Computed values

compound; symmetry; case; theory; remark; result
BaGe2; R-3m; on the lattice of SrGe2; PBEsol; doubtful: two programs disagree under PBEsol; "Drude plasma energy (mean over directions) 1.928 eV; Drude plasma energy (in the basal plane) 1.785 eV; resistivity times mean free path, ρλ (mean over directions) 60.60 10⁻¹⁶ Ω m²; resistivity times mean free path, ρλ (in the basal plane) 67.31 10⁻¹⁶ Ω m²"
O7 Si2 Sr1 Zr1; Cmcm; -; PBEsol; -; energy of formation -3.08 eV per atom
Bi2 Ge1 S4; R-3m; -; LDA; -; volume 22.8 Å³ per atom
Hf3 In1 Mn2; Cmmm; in the Hf3Ti2In lattice; HISS; -; net moment 1.05 μB per atom
half-Heusler TiIrSb; -; -; PBEsol; -; "hole mass (harmonic mean over directions) 0.574 m_e; shear modulus (Hill average) 67.04 GPa; Young's modulus (Hill average) 178.1 GPa; elastic constant C11 252.3 GPa; elastic constant C12 133.1 GPa"
Au1 Bi1 Sr1; I4_1md; -; LDA; -; density of states within about 0.2 eV of the Fermi level 0.427 states/eV per atom
Ag1 Al2 Cu1; P6_3mc; -; HSE06; -; density of states within about 0.2 eV of the Fermi level 0.213 states/eV per atom
Hf5Mo; Cmmm; -; HSE06; -; density of states within about 0.2 eV of the Fermi level 0.742 states/eV per atom
ordered HfS0.5Se0.5Te; P3m1; -; M11-L; -; density of states within about 0.4 eV of the Fermi level 0.219 states/eV per atom
Ca1 Cu1 La1 Rh1; Amm2; -; MACE-MPA-0 (machine-learned potential); -; "shear modulus (Hill average) 21.53 GPa; Young's modulus (Hill average) 56.44 GPa; Poisson's ratio (Hill average) 0.311; longitudinal speed of sound in a polycrystal 3.614 km/s; transverse speed of sound in a polycrystal 1.894 km/s; elastic Debye temperature 219.0 K"
Cd1 H6 Ir1 Rb1; F-43m; -; PET-MAD-S 1.6 (machine-learned potential); -; volume 11.9 Å³ per atom
Ag1 K3 O2 Rb2 Te1; Pmm2; -; DD-RSH-CAM; -; calculated smallest direct gap 3.794 eV
SiH3Br; Cmc21; at 3 GPa; rVV10; -; lowest optical phonon at the zone centre (negative if imaginary) 54.13 cm⁻¹
ordered Cs1.5Rb0.5LiP; Pm; uniaxial [100] strain of -3%; r2SCAN; -; "longest distance from Cs to its first shell of neighbours 4.654 Å; mean transverse strain 1.223 %"
Ga7N3Sb4; R3; -; rSCAN; -; calculated smallest direct gap 0.377 eV
Mg1 O4 Sr3; Cmmm; -; r2SCAN; -; highest zone-centre vibration of the computed cell 506.3 cm⁻¹